Computed values

| Formula | System | Functional | Remark | Rigid separation energy of neutral GeH2 from the surface (no atoms relaxed) [eV] |
|---|---|---|---|---|
| Si0.5Ge0.5(100)-(2×1):H surface (initially one H per dimer atom) with HCl added at a coverage of 4.9 nm⁻² | recoil ejection of GeH2 from the surface, kick along the outward normal to the group GeH2 as a whole, which has 1 Ge-Si and 1 Ge-Ge bonds to the surface and whose Ge lies 3.36 Å below the highest atom, 1.22 nm² cell at 0 K | r2SCAN | not checked against measurements | 4.41 |